{"formula": "NbTaPdS6", "case": "two-dimensional structure, +1.5% uniaxial strain along a shortest lattice vector", "xc": "PBE", "work function [eV]": 5.66}
{"formula": "ScGaO3", "sg": "Cm", "xc": "PBE", "volume [Å³ per atom]": 11.6}
{"formula": "tetragonal lead titanate", "case": "+2% biaxial strain in the (001) plane, other dimensions held", "xc": "GW (G₀W₀@PBE)", "calculated smallest direct gap [eV]": 3.853}
{"formula": "Mg4GeSiO8", "sg": "P3m1", "case": "+1.5% biaxial strain in the (0001) plane", "xc": "PBE", "lattice constant a [Å]": 6.128, "lattice constant c [Å]": 4.880, "density [g/cm³]": 3.410, "mean distance to the nearest neighbour [Å]": 1.830, "shortest distance from Mg to its first shell of neighbours [Å]": 2.060, "longest distance from Mg to its first shell of neighbours [Å]": 2.324}